First-principles data

According to PBE, GaLaSe$_{3}$ (Imma) has a density ρ of 5.746 g/cm³, an avg. NN distance r$_{NN}$ of 2.692 Å, a lattice constant a of 6.944 Å, a cell parameter along the b axis of 10.38 Å, a lattice parameter c of 7.146 Å and a d$_{min}$(Ga–any atom) of 2.582 Å.

At the PBE+D3(BJ) level, WTaS2Se2 (P-6m2) shows a density ρ of 8.408 g/cm³, an avg. NN distance r$_{NN}$ of 2.502 Å, a lattice constant a of 3.283 Å, a lattice parameter c of 12.41 Å and a mean Ta-site bond distance (CN = 6) of 2.568 Å.

At the PBE level, Mg$_{6}$NPZn$_{2}$ (P4/mmm) shows a density ρ of 2.719 g/cm³, an avg. NN distance r$_{NN}$ of 2.414 Å, a lattice constant a of 4.664 Å, a lattice parameter c of 9.030 Å and a mean P-site bond distance (CN = 6) of 2.386 Å.

At the PBEsol level, Ge$_{6}$HfSi$_{5}$ (P3m1) shows a density ρ of 4.659 g/cm³, an avg. NN distance r$_{NN}$ of 2.422 Å, a lattice constant a of 3.946 Å, a lattice parameter c of 19.95 Å and a mean Hf-site bond distance (CN = 4) of 2.614 Å.

According to rev-vdW-DF2, CGePbTe (R3m) has a density ρ of 8.037 g/cm³, an avg. NN distance r$_{NN}$ of 2.301 Å, a lattice constant a of 3.309 Å, a lattice parameter c of 27.42 Å and a mean distance between the Te site and its first-shell neighbors of 2.767 Å.

According to PBE, Ba2SnTiO6 (P4mm) has a density ρ of 6.330 g/cm³, an avg. NN distance r$_{NN}$ of 2.158 Å, a lattice constant a of 5.782 Å, a lattice parameter c of 4.215 Å and a d$_{min}$(Sn–any atom) of 2.099 Å.

At the PBE level, CsHgI$_{6}$PdRb (P4/nmm) shows a density ρ of 4.791 g/cm³, an avg. NN distance r$_{NN}$ of 2.992 Å, a lattice constant a of 8.637 Å and a lattice parameter c of 11.96 Å.

According to PBEsol, CeNi$_{4}$Zr (F$\bar{4}$3m) (-1% biaxial strain in the (001) plane) has a density ρ of 9.211 g/cm³, an avg. NN distance r$_{NN}$ of 2.578 Å, a d$_{min}$(Zr–first shell) of 2.867 Å, a longest Zr–neighbour distance in the first coordination sphere of 3.011 Å and a lattice strain Δd/d$_{0}$ of the (001) planes of 1.129 %.

At the PBEsol level, MnNiSb$_{6}$ (C2/m) shows a density ρ of 7.456 g/cm³, an avg. NN distance r$_{NN}$ of 2.532 Å, a lattice constant a of 12.79 Å, a cell parameter along the b axis of 9.117 Å, a lattice parameter c of 9.071 Å and a conventional unit-cell parameter β of 134.7 degrees.

At the r2SCAN level, Na4HgAs2 (R-3m) shows a density ρ of 3.737 g/cm³, an avg. NN distance r$_{NN}$ of 2.775 Å, a lattice constant a of 5.089 Å, a lattice parameter c of 26.29 Å and a mean distance between the As site and its first-shell neighbors of 2.484 Å.

At the PBEsol level, K$_{2}$O$_{6}$TeTi (Amm2) shows a density ρ of 4.706 g/cm³, an avg. NN distance r$_{NN}$ of 2.036 Å, a lattice constant a of 7.907 Å, a cell parameter along the b axis of 5.580 Å, a lattice parameter c of 5.593 Å and a mean Te-site bond distance (CN = 4) of 1.927 Å.

According to PBE+D3(BJ), SbScSeTe$_{2}$ (Cm) has a density ρ of 5.974 g/cm³, an avg. NN distance r$_{NN}$ of 2.821 Å, a lattice constant a of 19.67 Å, a cell parameter along the b axis of 4.065 Å, a lattice parameter c of 7.020 Å and a conventional unit-cell parameter β of 97.19 degrees.